Calculated properties

Formula, Space group, System, Functional, Remark, Result
Pd2OsTi2, No. 139, -, r2SCAN, -, bulk modulus K 208 GPa
Ir2Cr3KS8, No. 12, (40-1) facet, r2SCAN, may be polar, surface energy σ 0.68 J/m²
Sn6InCd6Ag14GdTe14Se14, No. 1, -, HSE06, -, calculated energy gap 0.58 eV
Ta2CaO6, No. 60, "(100) facet, against: InP", r2SCAN, -, ionisation potential from a semi-local functional 4.07 eV; semi-local DFT electron affinity (EA) -0.82 eV
Li4YbZn, P-6m2, -, r2SCAN, -, volume 20.1 Å3/atom
Ba3GeI2, No. 12, -, HSE06, -, calculated energy gap 0.63 eV
Sc2SrO4, No. 63, -, r2SCAN, -, EST(h⁺) 0.64 eV; separation between the STH level and the top of the valence band 1.75 eV
FeRb8Sb7S16, No. 5, -, r2SCAN+rVV10, the magnetic order is undecided, magnetic moment per atom 0.16 Bohr magnetons per atom